DFT results

formula  symmetry  case  functional  E_vac − E_VBM [eV]
KLaS2(11-20)  #166  film thickness 12.7 Å  HSE  5.0
HgGa4As4S(11-20)  #160  film thickness 8.0 Å  HSEsol  5.7
Ga4BAs3Sb2(11-20)  #160  film thickness 6.0 Å  r²SCAN  5.1
LaCN2F  -  (110) thin film, thickness ≈ 13 Å, indices referred to the ordered cell  vdW-DF3-opt2  5.5